{"formula": "dehydrated amorphous SiO2 surface exposing strained silicon atoms and bearing 1.4 free OH groups per square nanometer", "case": "C atom (bonded to 3 H and N; one of 2 alike) of intact adsorbed SiMe3(NMe2), areal coverage of 0.69 per square nanometer", "xc": "r2SCAN on r2SCAN+rVV10 geometries", "remark": "one small patch, and a learned potential made the glass; the surface is metastable, as it has a lower form", "initial-state Bader charge of C (no core hole) [e]": 0.33, "final-state Bader charge of C, including the core-hole charge [e]": -0.78, "adsorbate Bader electron gain in the core-hole state (overstates charge transfer)": 0.10, "range (max − min) of C 1s shifts over like atoms in the initial-state approximation [eV]": 0.16}